Computed values

Crystal; Method; Remark; Result
amorphous Si30Ga26Zn25W19 oxide; r2SCAN with HSE06's shift; a learned potential made the glass; "theoretical band gap energy by the Tauc method 4.47 eV; refractive index at a wavelength of 633 nm 1.749"
amorphous As28Te42Se30; r2SCAN with HSE06's shift; "a learned potential made the glass; this method failed a lab check: Tauc gap, between like materials"; theoretical band gap energy by the Tauc method 0.890 eV
amorphous Zn54In26W20 oxide; r2SCAN with HSE06's shift; a learned potential made the glass; "theoretical band gap energy by the Tauc method 3.35 eV; refractive index at a wavelength of 633 nm 2.058"
non-crystalline Zn–W–Ge–O (27 at.% Zn, 7.9 at.% W, 4.8 at.% Ge and 60.3 at.% O); r2SCAN with HSE06's shift; a learned potential made the glass; "theoretical band gap energy by the Tauc method 3.86 eV; refractive index at a wavelength of 633 nm 1.954"
non-crystalline Ti–Bi–W–O (23.6 at.% Ti, 6.3 at.% Bi, 3.3 at.% W and 66.7 at.% O); r2SCAN with HSE06's shift; a learned potential made the glass; "theoretical band gap energy by the Tauc method 3.83 eV; refractive index at a wavelength of 633 nm 2.391"
non-crystalline Si–O–N (37.5 at.% Si, 37.5 at.% O and 25 at.% N); r2SCAN with HSE06's shift; a learned potential made the glass; "theoretical band gap energy by the Tauc method 5.34 eV; refractive index at a wavelength of 633 nm 1.724"
non-crystalline Si–Al–O–N (19.6 at.% Si, 17.4 at.% Al, 58.6 at.% O and 4.4 at.% N); r2SCAN with HSE06's shift; a learned potential made the glass; "theoretical band gap energy by the Tauc method 6.11 eV; refractive index at a wavelength of 633 nm 1.588"
non-crystalline Ti–Pb–O (25.9 at.% Ti, 11.1 at.% Pb and 63 at.% O); r2SCAN with HSE06's shift; a learned potential made the glass; "theoretical band gap energy by the Tauc method 3.66 eV; refractive index at a wavelength of 633 nm 2.400"
non-crystalline AsSeS (atomic ratio As:Se:S = 5:25:70); r2SCAN with HSE06's shift; "a learned potential made the glass; this method failed a lab check: Tauc gap, between like materials"; theoretical band gap energy by the Tauc method 2.02 eV
non-crystalline InGeTe (atomic ratio In:Ge:Te = 14:50:36); r2SCAN with HSE06's shift; "a learned potential made the glass; this method failed a lab check: Tauc gap, between like materials"; theoretical band gap energy by the Tauc method 0.284 eV
non-crystalline AsSeS (atomic ratio As:Se:S = 26:41:33); r2SCAN with HSE06's shift; "a learned potential made the glass; this method failed a lab check: Tauc gap, between like materials"; theoretical band gap energy by the Tauc method 1.72 eV
amorphous Zn56Si30W14 oxide; r2SCAN with HSE06's shift; a learned potential made the glass; "theoretical band gap energy by the Tauc method 4.24 eV; refractive index at a wavelength of 633 nm 1.820"
amorphous Si61B27Ge12 oxide; r2SCAN with HSE06's shift; a learned potential made the glass; "theoretical band gap energy by the Tauc method 6.61 eV; refractive index at a wavelength of 633 nm 1.487"
amorphous Hf53Nb47 oxide; r2SCAN with HSE06's shift; a learned potential made the glass; "theoretical band gap energy by the Tauc method 4.27 eV; refractive index at a wavelength of 633 nm 2.138"
non-crystalline Ti–Ba–O (23.4 at.% Ti, 14.9 at.% Ba and 61.7 at.% O); r2SCAN with HSE06's shift; a learned potential made the glass; "theoretical band gap energy by the Tauc method 4.55 eV; refractive index at a wavelength of 633 nm 2.017"
amorphous Ga50Si30Ge20 oxide; r2SCAN with HSE06's shift; a learned potential made the glass; "theoretical band gap energy by the Tauc method 4.30 eV; refractive index at a wavelength of 633 nm 1.694"
amorphous Hf80Al20 oxynitride with 50% N; r2SCAN with HSE06's shift; a learned potential made the glass; "theoretical band gap energy by the Tauc method 3.44 eV; refractive index at a wavelength of 633 nm 2.391"
amorphous Si26Te50S24; r2SCAN with HSE06's shift; "a learned potential made the glass; this method failed a lab check: Tauc gap, between like materials"; theoretical band gap energy by the Tauc method 1.25 eV
amorphous Si95Mg5 oxynitride with 16% N; r2SCAN with HSE06's shift; a learned potential made the glass; "theoretical band gap energy by the Tauc method 5.74 eV; refractive index at a wavelength of 633 nm 1.566"
non-crystalline Nb–Al–La–O (12.9 at.% Nb, 12.2 at.% Al, 9.8 at.% La and 65.2 at.% O); r2SCAN with HSE06's shift; a learned potential made the glass; "theoretical band gap energy by the Tauc method 4.65 eV; refractive index at a wavelength of 633 nm 2.004"
non-crystalline GeSbTeSe (atomic ratio Ge:Sb:Te:Se = 44:20:30:6); r2SCAN with HSE06's shift; "a learned potential made the glass; this method failed a lab check: Tauc gap, between like materials"; theoretical band gap energy by the Tauc method 0.367 eV
non-crystalline B–Si–Na–O (17.8 at.% B, 13.3 at.% Si, 10.4 at.% Na and 58.5 at.% O); r2SCAN with HSE06's shift; a learned potential made the glass; "theoretical band gap energy by the Tauc method 6.92 eV; refractive index at a wavelength of 633 nm 1.474"
amorphous Ge30S49Te21; r2SCAN with HSE06's shift; "a learned potential made the glass; this method failed a lab check: Tauc gap, between like materials"; theoretical band gap energy by the Tauc method 1.35 eV
amorphous Si64B36 oxynitride with 50% N; r2SCAN with HSE06's shift; a learned potential made the glass; "theoretical band gap energy by the Tauc method 5.07 eV; refractive index at a wavelength of 633 nm 1.714"